crystal & method & spacing [Å] \\
\hline
In (101)/Sr-terminated SrSnO3 (010) (orthorhombic perovskite structure) interface & r²SCAN+rVV10 & 2.76 \\
Tl (0001)/Y2Si2O7 (110) (thortveitite structure) interface & r²SCAN+rVV10 & 2.64 \\